First-principles data

Al1 Zr2 (Fddd) / r2SCAN / net spin moment 0.00 μ_B/atom